1. K2TiSb2Se6 (C2/m): r²SCAN + spin-orbit coupling valence spin splitting 0.00 meV, valence spin splitting coefficient α 0.00 eV Å, conduction spin splitting 0.00 meV, conduction spin splitting coefficient α 0.00 eV Å